First-principles data

- sulvanite-type TaCu₃S₄: r²SCAN mean linear thermal expansion coefficient at 300 K within the full quasi-harmonic approximation (r2SCAN) 15.4 ×10⁻⁶ K⁻¹, fraction of the positive thermal expansion cancelled by negative-Grüneisen phonons at 300 K (r2SCAN) 4 %